Simulation summary

crystal	system	theory	remark	result
amorphous InGaZnO$_{4}$	Ga atom (with a share of the trapped electrons; neighbours O at 1.85, 1.90 and 1.93 Å; nearest metal In at 2.91 Å; 3.12 Å from the defect) at an O vacancy holding one H (charge -1; as H on metal; the missing O was bonded to 2 In and 1 Ga; nearest metals In at 1.9 Å, In at 2.5 Å, Ga at 3.1 Å, Ga at 3.7 Å and Ga at 3.8 Å)	r2SCAN	such values missed their lab check; a learned potential made the glass; it may ionize in a larger cell; metals trap two of the electrons, and in HSE06 such forms are almost never as stable as charge +1	gallium-71 quadrupolar coupling C_Q 12.3 MHz; EFG tensor asymmetry 0.57
non-crystalline SiO$_{2}$ carrying 4.1 fluorine atoms per nm² of surface	N atom (bonded to H and 2 C; donating an H bond to F) of intact adsorbed imidazole, surface coverage 0.69 nm⁻²	r2SCAN on r2SCAN+rVV10 geometries	one small patch, and a learned potential made the glass; the surface is metastable, as it has a lower form	net Bader charge of the nitrogen atom in the ground state -1.36 e; N Bader charge (core-hole state, incl. hole charge) -1.27 e; change in adsorbate Bader electron population from the ground state to the core-hole state (overestimates electron transfer) 0.13